Simulation summary

Task: estimate the harmonic transition-state theory on RPBE//rev-vdW-DF2 result for the formation of AlH* and hfac* from AlH(hfac)* on the Rh(111) substrate (hfac: hexafluoroacetylacetonate) (remark: only an estimate, as no saddle converged).
Answer: lg(k_fwd/s⁻¹) at 200 °C -5.9, lg(k_fwd/s⁻¹) at 300 °C -2.6, lg(k_fwd/s⁻¹) at 400 °C -0.2 and log10 kb (s⁻¹ per site, unit coverages) at 300 °C 8.7

Task: estimate the RPBE//r2SCAN+rVV10 result for the reaction N(g) → N(surface) on initially bare Mo(100), after adsorbing 2.5 N per nm² (0.79 nm² cell) (remark: r2SCAN+rVV10 missed its lab check; r2SCAN+rVV10's magnetism here may be an artefact).
Answer: mean reaction energy between zero coverage and this coverage -7.10 eV

Task: estimate the r2SCAN+rVV10//rev-vdW-DF2 result for SiHCl3 adsorbate on TaSi2(10-12), Si-terminated (remark: the same calculation in rev-vdW-DF2 missed its lab check; some starts fell apart, so it may be short-lived).
Answer: adsorption energy ΔE_ads (exothermic negative) -0.41 eV and E_f [HCl(g)/SiH4(g)/H2(g) reference] -2.95 eV

Task: estimate the DFT-r2SCAN result for Si at the Cu/TiN coincidence phase boundary with (111) planes facing each other and Ti-terminated TiN (one solute atom per 0.66 nm², matched at 4:3 surface cells, rotated by 30°, TiN strained by -2.4% and -2.4%) (remark: not checked against measurements; an idealized interface, with no sites tried inside the TiN).
Answer: lowest segregation energy, referenced to a substitutional site in bulk Cu (negative values favour segregation) -0.59 eV

Task: estimate the transition-state theory with Eckart tunneling on PBE0-D3(BJ)//ωB97X-D3(BJ) result for the addition OsO4(g) + CH4(g) → OsO2(CH3O)(OH)(g) (remark: not checked against measurements; may be far slower at low pressure).
Answer: log10 of the bimolecular rate constant in cm³/(molecule·s) at 100 °C (high-pressure limit) -35.2, log10 of the bimolecular rate constant in cm³/(molecule·s) at 200 °C (high-pressure limit) -30.5, log10 of the bimolecular rate constant in cm³/(molecule·s) at 300 °C (high-pressure limit) -27.2 and log10 of the bimolecular rate constant in cm³/(molecule·s) at 400 °C (high-pressure limit) -24.9

Q: What does DFT (LDA) give for antipolar Hf0.5Zr0.5O2 (orthorhombic, Pbca, No. 61) with site occupancies of 6.25% Nb (cation) and 3.12% N (anion) (stress-free, one quasi-random Hf15Zr15Nb2O62N2 cell) (remark: not checked against measurements)?
A: The pseudocubic short-axis length is 4.961 Å, the median of the three pseudocubic lattice parameters is 5.014 Å and the longest edge of the pseudocubic cell is 5.187 Å.

Q: What does DFT-r2SCAN give for an In atom (with a share of the trapped electrons; neighbours O at 2.09, 2.22, 2.25 and 2.26 Å; nearest metal In at 2.68 Å; 2.05 Å from the defect) at an O vacancy (charge 0; the missing O was bonded to 3 In and 1 Ga; nearest metals In at 1.5 Å, In at 2.1 Å, In at 2.4 Å, Ga at 2.8 Å and In at 3.7 Å) in amorphous InGaZnO4 generated with a cooling rate of 270 K/ps (remark: not checked against measurements; a learned potential made the glass; with the core hole its sign may differ)?
A: The In 1s XPS binding energy shift (initial-state approximation) referenced to the mean of all In sites in the defect-free film is 0.45 eV and the change in the atom's initial-state In 1s binding energy on introducing the defect is 0.30 eV.

Q: What does PBE0-D3(BJ)//ωB97X-D3(BJ) give for the gas-phase ion-pair formation e⁻ + SeH(NMe2) → SeH⁻ + NMe2⁺ + e⁻ (remark: not checked against measurements; a ground state's spin is unsure; the ion is taken intact, though it has a lower isomer)?
A: The thermodynamic energy threshold E_thr at 0 K is 8.55 eV.

Q: What does RPBE-D3//r2SCAN+rVV10 give for F2 adsorbed on Si(100)-(2×1), with one OH and one H on each dimer, and every OH on the same side of the row (coverage 0.85 per nm², reacted: split into 2 × F (on Si), 1 F-F bond opened) (remark: not checked against measurements)?
A: The ΔE_ads, reactive, from the gas phase (exothermic < 0) is -7.43 eV.

Q: What does harmonic transition-state theory on r2SCAN+rVV10//rev-vdW-DF2 give for the reaction CH2CHCHCH2O* + O* → CH2CHCCH2O* + OH* on Ru(10-15) (remark: the same calculation in rev-vdW-DF2 missed its lab check on barriers)?
A: The log10 of the forward rate coefficient in s⁻¹ per surface site at 200 °C, for unit coverages of the reactants is -6.1, the log10 of the forward rate coefficient in s⁻¹ per surface site at 300 °C, for unit coverages of the reactants is -2.8, the log10 of the forward rate coefficient in s⁻¹ per surface site at 400 °C, for unit coverages of the reactants is -0.4 and the log10 kb (s⁻¹ per site, unit coverages) at 300 °C is -0.6.

Task: estimate the LAK on r2SCAN geometries result for an In atom (bonded to 5 O; 3.31 Å from the defect) at interstitial H (charge -1; as H on metal; nearest metals Zn at 1.8 Å, In at 1.9 Å, Zn at 2.4 Å, In at 3.3 Å and Zn at 3.4 Å) in a-In–Ga–Zn–O with cation ratio In:Ga:Zn = 2:1:2 (remark: such values missed their lab check, which had only other elements; a learned potential made the glass; usually not the lowest form at this charge).
Answer: indium-115 quadrupolar coupling C_Q 359 MHz

Q: What does scalar-relativistic ωB97M-V give for an isolated neutral Sc–Ni atom pair (lowest electronic state found, relative to the separate atoms) (remark: not checked against measurements)?
A: The two-body interaction energy at 0.2 Å separation is 10901.2 eV, the two-body interaction energy at 0.25 Å separation is 6660.0 eV, the two-body interaction energy at 0.3 Å separation is 4267.4 eV, the two-body interaction energy at 0.35 Å separation is 2875.4 eV, the two-body interaction energy at 0.4 Å separation is 2031.3 eV and the two-body interaction energy at 0.45 Å separation is 1482.9 eV.

Task: estimate the PBEsol (partly with r2SCAN force constants) + T-matrix and Boltzmann transport result for Mo_Hf in monoclinic hafnium(IV) oxide (charge +2, no free-carrier scattering, 1e20 defects/cm³) (remark: the same calculation in r2SCAN missed its lab check on dopants that give free carriers; the defect's scattering is probably a little low; the host's anharmonic force constants fit less well than usual).
Answer: average rate of phonon scattering by defects at 1.5 THz 1.5 ns⁻¹, average rate of phonon scattering by defects at 2 THz 5.3 ns⁻¹, average rate of phonon scattering by defects at 3 THz 29 ns⁻¹, average rate of phonon scattering by defects at 4 THz 51 ns⁻¹, average rate of phonon scattering by defects at 6 THz 72 ns⁻¹ and average rate of phonon scattering by defects at 8 THz 120 ns⁻¹

Q: What does B3LYP-D4/C-PCM with no outer waters give for aqueous [Sn(OH)4(H2O)2] (distorted octahedral, singlet)?
A: The r(O–H) for the most positive H is 0.973 Å, the zero point energy EZP is 263.0 kJ/mol and the tin coordination number (CN) is 6.

Task: estimate the optB86b-vdW result for an antiparallel PtS2 homobilayer switching from AbC AcB to AbC BaC stacking by interlayer sliding (at -2% biaxial strain, sites lettered from the bottom, anions in capitals) (remark: not checked against measurements; sensitive to the choice of valence shells).
Answer: binding energy between the layers 22.98 meV Å⁻², energy barrier for interlayer sliding 21.73 meV per unit cell, area-normalised energy barrier to interlayer sliding 2.081 meV Å⁻² and ideal interlayer shear strength 529 MPa

Q: What does binary-encounter-Bethe (BEB) theory on Hartree-Fock orbitals with an ωB97M-V threshold give for gaseous TaCl5(NHMe2) (name: pentachloro(dimethylamine)tantalum) (remark: not checked against measurements; its ionization threshold is unsure; Hartree-Fock's electronic state may differ from DFT's)?
A: The total ionization cross section at an incident electron energy of 12 eV is 0.173 Å², the total ionization cross section at an incident electron energy of 15 eV is 2.36 Å², the total ionization cross section at an incident electron energy of 20 eV is 8.45 Å², the total ionization cross section at an incident electron energy of 30 eV is 17.1 Å², the total ionization cross section at an incident electron energy of 50 eV is 24.3 Å² and the total ionization cross section at an incident electron energy of 70 eV is 25.9 Å².

Q: What does CCSD(T)//ωB97X-D3(BJ) give for the gas-phase dissociative electron attachment e⁻ + InMe2(SMe) → InMe2 + SMe⁻ (remark: not checked against measurements)?
A: The thermodynamic energy threshold E_thr at 0 K is 1.37 eV.

Task: estimate the DFT-r2SCAN result for a Ga atom (bonded to 4 O; 3.69 Å from the defect) at an O vacancy holding one H (charge +1; as H on metal; the missing O was bonded to 1 In and 2 Ga; nearest metals Ga at 1.8 Å, In at 2.2 Å, Ga at 2.9 Å, Ga at 3.4 Å and Ga at 3.6 Å) in a-In–Ga–Zn–O with cation ratio In:Ga:Zn = 2:3:1 (remark: such values missed their lab check; a learned potential made the glass; includes a lasting rearrangement of the glass).
Answer: gallium-71 quadrupolar coupling C_Q -25.7 MHz and quadrupolar asymmetry 0.60

Q: What does ωB97M-V//ωB97X-D3(BJ) give for the gas-phase dissociative electron attachment e⁻ + Ta(GeH3)Cl4 → TaCl4⁻ + GeH3 (remark: not checked against measurements; a ground state's spin is unsure)?
A: The thermodynamic energy threshold E_thr at 0 K is -0.23 eV.

Q: What does DFT-HSE06 give for a nearest-neighbor V_O–V_O pair in bixbyite diindium trioxide (in its lowest form at each charge) (remark: the pair may not be bound; not checked against measurements)?
A: The hydrostatic strain-induced shift in formation energy for charge state q = +4 at ΔV/V = -1.5%, with EF at the valence band maximum is 163 meV, the hydrostatic strain-induced shift in formation energy for charge state q = +4 at ΔV/V = +1.5%, with EF at the valence band maximum is -171 meV, the strain-induced change in formation energy of the defect in charge state +4 with the Fermi level at the valence band maximum, most favourable orientation, (001) biaxial strain of -2% is 280 meV, the strain-induced change in formation energy of the defect in charge state +4 with the Fermi level at the valence band maximum, most favourable orientation, (001) biaxial strain of +2% is -185 meV, the formation energy at -1% strain under [110] uniaxial stress relative to the unstrained crystal, charge state +4, energetically most favourable orientation, Fermi level at the valence band maximum is 10 meV and the formation energy at +1% strain under [110] uniaxial stress relative to the unstrained crystal, charge state +4, energetically most favourable orientation, Fermi level at the valence band maximum is -79 meV.

Task: estimate the HSE06 on r2SCAN+rVV10 geometries result for w-AlN:Gd with Gd at 16.7% of cation sites ((0001) film at +2% biaxial strain, one quasi-random Al40Gd8N48 cell, uniform polarization reversal through the layered hexagonal structure) (remark: not checked against measurements).
Answer: activation barrier for ferroelectric switching 308.8 meV per formula unit

Task: estimate the rev-vdW-DF2 result for SiCH2CHCH2 on Si-terminated MnP-type RhSi(011), axes b < a < c.
Answer: minimum bond length from adsorbed-species carbon to surface silicon 2.01 Å, minimum bond length from adsorbed-species silicon to surface rhodium 2.45 Å, minimum Si-Si bond length between adsorbate and surface 2.53 Å, longest C-H bond length in the adsorbate 1.10 Å, length of the longest C-C bond within the adsorbed species 1.44 Å and intramolecular C–Si bond length of the adsorbed species 2.14 Å

Task: estimate the DFT-HSE06 result for interstitial H near the interface of SiO2 on Si(001) under 1.5% biaxial tension (8.2 Å into the Si from interface 1, bonded to 2 Si at charge +1, bonded to 1 Si at charge -1) (remark: one site in one model; a metastable level; this method missed its lab check; includes rebonding).
Answer: vertical transition level relative to the Si valence band maximum, q = -1 → 0 0.24 eV, E(q = 0, geometry of q = -1) − E(q = 0, relaxed geometry) 0.43 eV and total mass-weighted displacement, 0/-1 4.9 amu^½ Å

Q: What does PBEsol (partly with r2SCAN force constants) + T-matrix and Boltzmann transport give for C_Al in wurtzite aluminium nitride (P6_3mc) (charge +1, no free-carrier scattering, 1e20 defects/cm³, averaged over directions) (remark: the same calculation in r2SCAN missed its lab check on dopants that give free carriers; the defect's scattering is probably a little low)?
A: The suppression of the phonon thermal conductivity at 300 K is 31 % and the increase in inverse thermal conductivity at 300 K is 1.4 m K/kW.

Q: What does r2SCAN+rVV10 give for the reaction C4H10O3P* + H* → BuPO3H2 at a full inhibitor layer of butylphosphonic acid (bound by BuPO3H2 + OH* → PC4H10O3* + H2O; 5.4 per nm²) on amorphous Al2O3 with 7.2 OH per nm² (1.11 nm² cell) (remark: one patch of a glass that a learned potential made; the slab has a lower form)?
A: The net Bader charge of the reacting Al atom at the TS is 2.62 e and the net Bader charge of the reacting H atom at the TS is 0.65 e.

Task: estimate the r2SCAN (VASP) result for Si substituting for C at the (0001) triple Shockley-type stacking fault, (5,3) in Zhdanov notation, in SiC (carborundum) (P6_3mc) (4H polytype, Zhdanov numbers counted towards the Si face, charge 0, relative to its cubic site in the bulk) (remark: not checked against measurements).
Answer: segregation energy in a cubic-stacked layer 0.9 Å from the fault centre towards the cation face 0.006 eV, relative energy of the site in a cubic-stacked layer 1.6 Å from the fault centre towards the anion-terminated face 0.034 eV, relative energy of the site with local hexagonal stacking 3.5 Å from the fault midplane on the cation-face side 0.034 eV, relative energy of the site in a cubic-stacked layer 4.1 Å from the fault centre towards the anion-terminated face 0.031 eV and E_site (hexagonal stacking, 14.2 Å from the fault midplane toward the anion face) 0.043 eV

Q: What does r2SCAN + T-matrix and Boltzmann transport give for Mg_Ga in wurtzite gallium mononitride (charge -1, no free-carrier scattering, 1e20 defects/cm³) (remark: this method missed its lab check on dopants that give free carriers; the defect's scattering is probably a little low)?
A: The κ_lat perpendicular to c at 300 K is 167 W/m·K and the c-axis lattice thermal conductivity κL at 300 K is 163 W/m·K.

Q: What does ωB97X-D3(BJ) give for the gas-phase reaction HfCl4 + HOSiH2OSiH2OH → Hf(OSiH2OSiH2OH)Cl3 + HCl (path: direct proton transfer from the second OH; second reactant: a molecular model of a pair of neighbouring silanols; surface modeled: silica)?
A: The activation entropy at 298 K and 1 bar relative to the separated reactants on the singlet surface is -203.1 J/(mol K) and the ΔZPE‡ (singlet, relative to separated reactants) is -5.5 kJ/mol.

Q: What does r2SCAN+rVV10 give for a Pca2_1 ZrO2 (001) slab in vacuum (6 cation layers) (polar axis c, with 2 × (OH⁻ added on the positive face and H⁺ added on the negative face) per 27 Å² cell, faces named by its polarization as cut) (remark: not checked against measurements; the film left that phase as it relaxed, and what it became depends on the search)?
A: The mean cation–O bond length for 2-coordinate O on the negatively polarized surface is 2.00 Å, the mean Bader charge on O atoms coordinated to 2 cations on the negatively poled surface is -1.24 e, the mean cation–O bond length for 3-coordinate O on the negatively polarized surface is 2.13 Å, the mean Bader charge on O atoms coordinated to 3 cations on the negatively poled surface is -1.33 e, the ⟨d(M–OH)⟩ for μ_2-OH on the P− face is 2.18 Å and the avg. Bader partial charge of OH (bound to 2 cations, negative polar surface) is -0.69 e.

Task: estimate the transition-state theory on r2SCAN+rVV10 result for the reaction N-H* + MoCl5 → N-MoCl4* + HCl on a-Si3N4 with an areal density of 4.3 per nm² for NH2 and 4.3 per nm² for NH (1.16 nm² cell, gas at 10 Pa) (remark: this method missed its lab check on sticking probabilities; includes a surface proton's move; its edge-sharing tetrahedra may be unusually reactive; one patch of a glass that a learned potential made; the slab has a lower form).
Answer: Arrhenius activation energy referenced to the adsorbed state at 250 °C 1.45 eV, log10 of the forward prefactor in s⁻¹ at 250 °C, with the adsorbed state as the initial state 12.4 and decadic logarithm of the rate coefficient in s⁻¹ for reaction out of the adsorbed state at 250 °C -1.5

Q: What does ωB97X-D3(BJ) give for the product complex of the gas-phase reaction Mo(N(CH3)2)4 + SiH3OH → Mo(N(CH3)2)3(OSiH3) + HN(CH3)2 (singlet; second reactant: a molecular model of a lone silanol, in its smallest model; surface modeled: silica)?
A: The separation of the hydrogen and nitrogen atoms between which the reaction forms a bond is 1.01 Å and the H–N Mayer BO (bond made in the reaction) is 0.95.

Task: estimate the r2SCAN-D4//ωB97X-D3(BJ) result for the gas-phase dissociative ionization e⁻ + TiCl3(StBu) → TiCl2(StBu)⁺ + Cl + 2 e⁻ (remark: not checked against measurements).
Answer: thermodynamic energy threshold E_thr at 0 K 11.43 eV